Computed values

Calculations on Y3AlO6 (space group Cm, #8) with DFT (PBE) yield a mean distance from the Al site to its 7 nearest neighbours of 2.416 Å.
With DFT (PBE), we obtain for La2AlLuO6 (space group Pm) a mean distance from the Al site to its 7 nearest neighbours of 2.212 Å.